1. RbAuH2 (R-3m): DFT (r2SCAN) net moment 0.0 μB/atom